| crystal | space group | method | net moment [μB/atom] |
|---|---|---|---|
| O3-sodium chromite | R-3m | LDA (VWN) | 0.75 |